Simulation summary

| compound | symmetry | case | method | result |
|---|---|---|---|---|
| rock-salt LiH | - | - | GW (G0W0 from PBE) | calculated bandgap energy 4.81 eV |
| C₁₂H₈AgN₅Se₃ | C2 | - | DFT (r2SCAN) | orientationally averaged effective hole mass (harmonic average) 0.624 mₑ |
| Nb2Ni | Fmmm | Fmmm order | DFT (r2SCAN) | a-axis lattice constant 3.557 Å; b-axis lattice constant 4.191 Å; lattice parameter c 12.38 Å; density 8.796 g/cm3; avg. NN distance r_NN 2.609 Å |
| Co₃Ir₂Si₅ | P4/mmm | - | LDA+SOC | magnetization M 0.05 Bohr magnetons per atom |